DFT results

Calculations on the B_O defect in rutile germanium dioxide (P4_2/mnm) (using elemental reference phases for the atomic chemical potentials) with r2SCAN with HSE06 band edges (remark: not checked against measurements) yield a q minimizing the formation energy E_f(q) at EF = Eg/2 above the VBM of 3 e.

With HSE06, we obtain for free-standing 2H-WTe2 monolayer with an adsorbed F atom a stable defect charge q (EF = midgap) of -1 e, a most positive thermodynamically stable charge of 1 e and a lowest stable charge state of -1 e.

With rev-vdW-DF2, we obtain for Sc_S point defect in suspended monolayer 2H-WS2 a stable defect charge q (EF = midgap) of 0.00 e.